non-crystalline Ga-Zn oxide of metal composition Ga:Zn = 1:2, Zn atom (neighbours O at 1.94, 2.01, 2.03 and 2.08 Å; H at 1.73 Å; nearest metal Ga at 2.72 Å; 1.73 Å from the defect) at interstitial H (charge 0; as H on metal; nearest metals Zn at 1.7 Å, Zn at 1.9 Å, Zn at 2.9 Å, Zn at 3.0 Å and Ga at 3.1 Å)
functional: LAK on r²SCAN geometries
remark: a learned potential made the glass; this form is never the stable one in HSE06
l = 0 component of the spin population in the atom's PAW augmentation sphere: -0.012 electrons
p-orbital spin population in the atom's PAW sphere: -0.001 electrons
d-projected spin population within the atomic PAW sphere: 0.096 electrons

amorphous multicomponent oxide with In, Ga and Zn cations in a mole ratio of 3:1:2, H atom (neighbours Zn at 1.92 Å (which has 5 O), In at 1.97 Å (4 O); nearest O at 2.37 and 2.57 Å) with the most spin in its sphere at interstitial H (charge 0; as H on metal; nearest metals Zn at 1.9 Å, In at 2.0 Å, Ga at 2.6 Å, In at 2.9 Å and Zn at 3.0 Å)
functional: LAK on r²SCAN geometries
remark: a learned potential made the glass; the structure isn't a minimum in HSE06; this form is never the stable one in HSE06
l = 0 component of the spin population in the atom's PAW augmentation sphere: 0.164 electrons

amorphous multicomponent oxide with In, Ga and Zn cations in a mole ratio of 2:3:1, Ga atom (neighbours O at 1.84, 1.85 and 1.96 Å; nearest metal Ga at 2.88 Å; 1.8 Å from the defect) with the most spin in its sphere at an O vacancy (charge +1; the missing O was bonded to 1 In and 2 Ga; nearest metals Ga at 1.8 Å, In at 2.3 Å, Ga at 2.6 Å, Ga at 3.4 Å and Ga at 3.8 Å)
functional: HSE06 on r²SCAN geometries
remark: a learned potential made the glass; this form is never the stable one in HSE06
l = 0 component of the spin population in the atom's PAW augmentation sphere: 0.130 electrons
p-orbital spin population in the atom's PAW sphere: 0.101 electrons
d-projected spin population within the atomic PAW sphere: 0.007 electrons

amorphous Ga-Zn oxide (Ga:Zn = 1:1), Zn atom (neighbours O at 1.91, 2.00, 2.05 and 2.16 Å; H at 1.76 Å; nearest metal Zn at 2.88 Å; 1.76 Å from the defect) at interstitial H (charge 0; as H on metal; nearest metals Zn at 1.8 Å, Zn at 1.9 Å, Ga at 2.5 Å, Ga at 3.2 Å and Zn at 3.5 Å)
functional: HSE06 on r²SCAN geometries
remark: a learned potential made the glass; the structure isn't a minimum in HSE06; this form is never the stable one in HSE06
l = 0 component of the spin population in the atom's PAW augmentation sphere: -0.008 electrons
p-orbital spin population in the atom's PAW sphere: 0.010 electrons
d-projected spin population within the atomic PAW sphere: 0.054 electrons

InGaZnO4 (amorphous, low density, 5.53 g/cm³), In atom (neighbours O at 2.05, 2.06, 2.08 and 2.09 Å; nearest metal In at 3.21 Å; 2.26 Å from the defect) at an O vacancy (charge +1; the missing O was bonded to 1 In, 1 Ga and 1 Zn; nearest metals Ga at 1.7 Å, Zn at 1.9 Å, In at 2.3 Å, Ga at 2.8 Å and Ga at 3.3 Å)
functional: DFT-r2SCAN
remark: a learned potential made the glass; this form is never the stable one in HSE06
l = 0 component of the spin population in the atom's PAW augmentation sphere: 0.006 electrons
p-orbital spin population in the atom's PAW sphere: 0.004 electrons
d-projected spin population within the atomic PAW sphere: 0.003 electrons

amorphous multicomponent oxide with In, Ga and Zn cations in a mole ratio of 1:2:1, Ga atom (neighbours O at 1.89, 1.91, 1.91, 1.93 and 2.08 Å; nearest metal Ga at 2.81 Å; 4.93 Å from the defect) at an O vacancy (charge +1; the missing O was bonded to 1 In, 1 Ga and 1 Zn; nearest metals Ga at 1.9 Å, Zn at 2.3 Å, In at 2.5 Å, Ga at 3.2 Å and Zn at 3.2 Å)
functional: HSE06 on r²SCAN geometries
remark: a learned potential made the glass; this form is never the stable one in HSE06
l = 0 component of the spin population in the atom's PAW augmentation sphere: 0.004 electrons
p-orbital spin population in the atom's PAW sphere: 0.004 electrons
d-projected spin population within the atomic PAW sphere: 0.001 electrons

amorphous multicomponent oxide with In, Ga and Zn cations in a mole ratio of 1:3:6, O atom (neighbours Ga at 1.88 Å (which has 3 O), Zn at 2.07 Å (4 O), Zn at 2.08 Å (4 O), In at 2.20 Å (5 O); 2.66 Å from the defect) at an O vacancy (charge +1; the missing O was bonded to 1 In, 1 Ga and 2 Zn; nearest metals Ga at 1.8 Å, In at 2.0 Å, Zn at 2.1 Å, Zn at 2.1 Å and Zn at 3.5 Å)
functional: HSE06 on r²SCAN geometries
remark: a learned potential made the glass; this form is never the stable one in HSE06
l = 0 component of the spin population in the atom's PAW augmentation sphere: 0.009 electrons
p-orbital spin population in the atom's PAW sphere: 0.055 electrons

amorphous In-Ga-Zn oxide (In:Ga:Zn = 2:1:2), In atom (neighbours O at 2.12, 2.16, 2.18, 2.19, 2.19 and 2.51 Å; nearest metal Zn at 2.99 Å; 3.95 Å from the defect) at an O vacancy holding one H (charge 0; as H on metal; the missing O was bonded to 2 In and 1 Ga; nearest metals Ga at 1.6 Å, In at 1.8 Å, In at 3.2 Å, Ga at 3.2 Å and Zn at 3.5 Å)
functional: DFT-r2SCAN
remark: a learned potential made the glass; this form is never the stable one in HSE06
l = 0 component of the spin population in the atom's PAW augmentation sphere: -0.001 electrons
p-orbital spin population in the atom's PAW sphere: -0.001 electrons
d-projected spin population within the atomic PAW sphere: 0.000 electrons

non-crystalline Ga-Zn oxide of metal composition Ga:Zn = 1:5, O atom (neighbours Ga at 1.85 Å (which has 3 O), Zn at 2.01 Å (4 O), Zn at 2.06 Å (4 O), Zn at 2.08 Å (4 O); 2.84 Å from the defect) at an O vacancy (charge +1; the missing O was bonded to 2 Ga and 1 Zn; nearest metals Ga at 1.6 Å, Ga at 1.9 Å, Zn at 2.2 Å, Zn at 3.0 Å and Zn at 3.4 Å)
functional: LAK on r²SCAN geometries
remark: a learned potential made the glass; the structure isn't a minimum in HSE06; this form is never the stable one in HSE06
l = 0 component of the spin population in the atom's PAW augmentation sphere: 0.003 electrons
p-orbital spin population in the atom's PAW sphere: 0.051 electrons

amorphous multicomponent oxide with In, Ga and Zn cations in a mole ratio of 1:1:2, Ga atom (neighbours O at 1.78, 1.83, 1.86 and 1.90 Å; nearest metal Ga at 2.78 Å; 2.56 Å from the defect) at interstitial H (charge 0; as H on metal; nearest metals Zn at 1.7 Å, Zn at 2.0 Å, Ga at 2.6 Å, Ga at 3.3 Å and In at 3.3 Å)
functional: HSE06 on r²SCAN geometries
remark: a learned potential made the glass; the structure isn't a minimum in HSE06; this form is never the stable one in HSE06
l = 0 component of the spin population in the atom's PAW augmentation sphere: -0.003 electrons
p-orbital spin population in the atom's PAW sphere: -0.004 electrons
d-projected spin population within the atomic PAW sphere: 0.000 electrons

amorphous In-Ga oxide (In:Ga = 1:2), O atom (neighbours Ga at 1.82 Å (which has 3 O), Ga at 1.92 Å (4 O), In at 2.11 Å (6 O); 3.21 Å from the defect) at an O vacancy (charge +1; the missing O was bonded to 3 Ga; nearest metals Ga at 2.0 Å, Ga at 2.1 Å, Ga at 2.4 Å, Ga at 2.8 Å and Ga at 3.3 Å)
functional: LAK on r²SCAN geometries
remark: a learned potential made the glass; this form is never the stable one in HSE06
l = 0 component of the spin population in the atom's PAW augmentation sphere: 0.003 electrons
p-orbital spin population in the atom's PAW sphere: 0.044 electrons

glassy Ga2O3, Ga atom (neighbours O at 1.83, 1.83, 1.88 and 1.90 Å; nearest metal Ga at 2.99 Å; 2.45 Å from the defect) at interstitial H (charge 0; as unbonded H; nearest metals Ga at 2.4 Å, Ga at 2.4 Å, Ga at 2.5 Å, Ga at 2.7 Å and Ga at 3.0 Å)
functional: LAK on r²SCAN geometries
remark: a learned potential made the glass; this form is never the stable one in HSE06
l = 0 component of the spin population in the atom's PAW augmentation sphere: -0.003 electrons
p-orbital spin population in the atom's PAW sphere: -0.005 electrons
d-projected spin population within the atomic PAW sphere: 0.001 electrons